## nitrided SiO2 on Si(001), Si dangling bond (backed by three Si, a centre of the Pb family) near the interface, 1.0 Å into the Si from interface 1, Fermi level at the VBM of Si, against H2 molecules
HISS results
remark: one site in one model; not checked against measurements
formation energy of the charge state +1 defect from the hydrogen-passivated site: 1.15 eV
formation energy of the charge state 0 defect from the hydrogen-passivated site: 1.01 eV
formation energy of the charge state -1 defect from the hydrogen-passivated site: 2.39 eV

## Si dangling bond backed by two C and one N near the nitrided SiO2/4H-SiC(11-20) interface, 0.7 Å into the 4H-SiC from interface 2, Fermi level at the VBM of 4H-SiC, against H2 molecules
HISS results
remark: one site in one model; not checked against measurements
formation energy of the charge state +1 defect from the hydrogen-passivated site: 0.06 eV
formation energy of the charge state 0 defect from the hydrogen-passivated site: 1.72 eV
formation energy of the charge state -1 defect from the hydrogen-passivated site: 4.95 eV